Calculated properties

rev-vdW-DF2 run on SiClCH3 adsorbed on Si-terminated ZrSi2(021) (axes c < a < b) finished: net Bader charge of the adsorbate = -0.07 e, ΔWF on adsorption, 0.92 nm² per adsorbate = -0.27 eV, highest harmonic wavenumber of the adsorbate = 3034 cm^-1